First-principles data

| Formula | Space group | Theory | Remark | Result | measured |
|---|---|---|---|---|---|
| InPSeS₃ | #1 | r2SCAN+rVV10 | - | effective hole mass 7° away from the [101] direction 0.64 m_0; effective hole mass 9° away from the [11̄1̄] direction 0.86 m_0; effective mass of holes at 22° to the ac-plane normal 1.6 m_0 | - |
| MgRuGa5 | P4/mmm | DFT (r2SCAN) | - | σ_abs/V for a small spherical nanoparticle in water at λ = 400–700 nm 12 μm²/μm³; σ_abs/V for a small spherical nanoparticle in water at λ = 700–1350 nm 4.3 μm²/μm³ | - |
| barium uranium vanadium oxide (Ba₃U₂VO₉) | #164 | r2SCAN+U | - | ΔH_f -3.31 eV/atom | - |
| CuAu₆Sn intermetallic | #123 | DFT (r2SCAN) | - | 11 component of the elastic stiffness tensor in Voigt notation 143 GPa; 12 component of the elastic stiffness tensor in Voigt notation 125 GPa; 13 component of the elastic stiffness tensor in Voigt notation 126 GPa; 33 component of the elastic stiffness tensor in Voigt notation 131 GPa; 44 component of the elastic stiffness tensor in Voigt notation 7.8 GPa; 66 component of the elastic stiffness tensor in Voigt notation 7.2 GPa | - |
| C8H4CuN2O4 | Pnma | r2SCAN+rVV10 | - | ΔE_hull 333 meV/atom; atomization energy per atom 5.31 eV/atom; ρ 2.28 g/cc | - |
| In2BrCl | Amm2 | r2SCAN+rVV10 | - | electron effective mass along [100] 0.16 m_0; m_e* along b 0.33 m_0; m_e*[001] 0.39 m_0 | - |
| Cs₃K(O₂)₃ | #167 | DFT (r2SCAN) | - | net spin moment 0.20 Bohr magnetons per atom | - |
| C₁₄H₂₈Eu₂N₄O₂₄ | #2 | r2SCAN+rVV10 | - | linear pressure coefficient of E_g 92.6 meV/GPa; theoretical derivative of the band gap with respect to ln V -2.17 eV; theoretical a_V (lowest direct gap) -2.18 eV; volume scaling exponent of the magnetic moment 0.05; K 23.5 GPa | - |
| lanthanum platinum bismuth antimonide (La₂Pt₄BiSb₃) | #115 | DFT (r2SCAN) | - | interband part of Im ε(ω) at a photon energy of 3 eV 10; interband part of Im ε(ω) at a photon energy of 5 eV 8.9 | - |
| calcium rhodium platinum antimonide (Ca₂Rh₄PtSb₃) | #115 | DFT (r2SCAN) | - | perceptual lightness L* 77; CIELAB a* (+ red, − green) 1; colour coordinate b* 3; C* 3 | - |
| clinocervantite (antimony tetroxide) | - | DFT (r2SCAN) | - | non-SOC r2SCAN band gap 2.82 eV | SbO2 (phase not stated): optical gap = 2.95 eV (UV spectroscopy) |
| lithium sulfate (Li₂SO₄) | #63 | DFT (r2SCAN) | - | m_e*[001] 0.64 m_0; electron effective mass along [100] 0.64 m_0; m_e* along b 0.68 m_0 | - |
| Ru₂CrGa intermetallic | #225 | DFT (r2SCAN) | - | ruthenium 4d occupation number per atom 7.4; centroid of the occupied Ru 4d PDOS (E_F = 0) -2.37 eV; chromium 3d occupation number per atom 4.8; centroid of the occupied Cr 3d PDOS (E_F = 0) -2.01 eV; gallium 4s occupation number per atom 1.1; centroid of the occupied Ga 4s PDOS (E_F = 0) -6.93 eV | - |
| sodium platinum oxide (NaPtO₃) | #148 | DFT (r2SCAN) | - | platinum 5d occupation number per atom 7.3; centroid of the occupied Pt 5d PDOS (E_F = 0) -4.63 eV; oxygen 2p occupation number per atom 4.9; centroid of the occupied O 2p PDOS (E_F = 0) -3.50 eV | - |
| FePt3O8 | P63mc | hybrid DFT (HSE06) | - | theoretical direct band gap 0.31 eV | - |
| yttrium copper gallium germanide (Y₂Cu₄Ga₃Ge) | #115 | DFT (r2SCAN) | - | ΔH_f -0.47 eV/atom | - |
| scandium uranium sulfide (Sc₂US₄) | #63 | DFT (r2SCAN) | - | theoretical band gap 0.00 eV | - |
| CuSi₃P₄ | #42 | DFT (r2SCAN) | - | perceptual lightness L* 64; CIELAB a* (+ red, − green) -2; colour coordinate b* -6; C* 7 | - |
| ScPdPt intermetallic | #63 | DFT (r2SCAN) | - | reflectance trough wavelength 390 nm; dip reflectivity R_dip 48 % | - |
| KCuPu2Te4 | Cmcm | hybrid DFT (HSE06) | - | theoretical band gap 1.15 eV | - |
| sodium thorium plutonium fluoride (Na₂ThPuF₈) | #119 | DFT (r2SCAN) | - | J_s 0.39 T; Fermi-level spin polarization 96 % | - |
| BaSr₃Pd intermetallic | #221 | DFT (r2SCAN) | - | volume per atom 46.6 Å³/atom | - |
| garnet-type Ca₃Zn₃Te₂O₁₂ | - | DFT (r2SCAN) | - | non-SOC r2SCAN band gap 3.03 eV | - |
| iron indium neptunium oxide (FeInNpO₆) | #102 | r2SCAN+U | - | J_s 0.62 T | - |
| rubidium manganese titanium sulfide (Rb₂MnTiS₄) | #70 | r2SCAN+rVV10 | - | principal component of the electric field gradient at the sulfur site 2.12 ×10²¹ V/m²; η_Q(S) 0.01; unsigned quadrupole coupling constant (QCC) of S 3.56 MHz; highest S NQR frequency 1.78 MHz | - |
| Y₂FeNi₉ intermetallic | #65 | DFT (r2SCAN) | metallic, and in good metals electrons carry most of the heat | K/μ 2.11; P-wave velocity V_P 5.77 km/s; transverse sound velocity 3.11 km/s; mean sound speed 3.47 km/s; θ_Debye 435 K; theoretical minimum κ_L 1.2 W m⁻¹ K⁻¹ | - |
| RbAg(NO₃)₂ | #14 | DFT (r2SCAN) | - | compression modulus 25 GPa | - |
| NaBrF₆ | #148 | DFT (r2SCAN) | - | mean Bader charge on sodium atoms 0.92 e; mean Bader charge on bromine atoms 2.45 e; mean Bader charge on fluorine atoms -0.56 e | - |
| Rb4CuPu3O12 | P1 | r2SCAN+U | - | first-neighbor distance r(Cu–O) 1.80 Å; first-neighbor distance r(Pu–O) 1.81 Å; first-neighbor distance r(Rb–O) 2.90 Å | - |
| francium chloride (FrCl₄) | #1 | r2SCAN+rVV10 | - | ΔH_f -1.06 eV/atom | - |
| Zr2ON2 | P1 | DFT (r2SCAN) | - | first-neighbor distance r(Zr–N) 2.09 Å; first-neighbor distance r(Zr–O) 2.12 Å | - |
| silver nickel ruthenium oxide (AgNi₂RuO₆) | #146 | r2SCAN+U | - | mean Ag Bader volume 13.4 Å^3; mean Ni Bader volume 8.6 Å^3; mean Ru Bader volume 9.9 Å^3; mean O Bader volume 11.0 Å^3 | - |